Calculated properties

[PBEsol] ZnCd₂C₃N₆ (space group #12), -1% biaxial strain in the (010) plane: static dielectric constant ε0 = 13.3
[HSE06] LuAlCO (space group #166), on the lattice of ScAlCO: calculated minimum direct band gap = 2.103 eV
[RPA@r²SCAN] SrAgO₂ (space group #123): enthalpy of formation = -1.61 eV/atom
[MACE-MPA-0 (machine-learned potential)] ScZrIr₂ (space group #123) (remark: doubtful: it relaxed to a cell whose proportions differ from the given one's by over 8%): average volume per atom = 17.5 Å³ per atom
[r2SCAN] MgSnPSb (space group #24): bulk elastic modulus = 49 GPa
[r2SCAN] InAl₂NP₂ (space group #44), at 4 GPa: average volume per atom = 17.6 Å³ per atom
[HSE06] InScGaB₂N₅ (space group #8): calculated band gap Eg = 2.64 eV
[rev-vdW-DF2] AuAlS₂ (space group #15) (remark: doubtful: it includes the strain energy of another functional's geometry): enthalpy of formation = -0.82 eV/atom
[PET-OMat-S (machine-learned potential)] Rb2Na2HfS4 (space group C222) (remark: without LO-TO splitting): maximum zone-center phonon frequency (no LO-TO splitting) = 361 1/cm
[PBEsol] NaCdP (space group #194): bulk elastic modulus = 36 GPa
[WC] Ta₃Au₂ (space group #139): softest optical mode frequency at q = 0 (negative if unstable) = 94.48 1/cm
[GFN1-xTB (tight binding)] SnGeSi (space group #12): softest optical mode frequency at q = 0 (negative if unstable) = 49.14 1/cm
[HSE06] ZrPtS3Te (space group P3m1): average DOS within approximately ±0.2 eV of the Fermi level = 0.137 states/eV per atom
[LDA] osmium dinitride (OsN₂) (space group #58): average DOS within approximately ±0.2 eV of the Fermi level = 0.309 states/eV per atom
[TASK] LiTlInNbTe4 (space group I222): electron band mass = 0.81 m₀
[r²SCAN+SOC] MgTiAuCu (space group #216), on the lattice of MgTiAuAg: average DOS within approximately ±0.2 eV of the Fermi level = 0.609 states/eV per atom, avg. Fermi velocity vF = 3.504 10⁵ m/s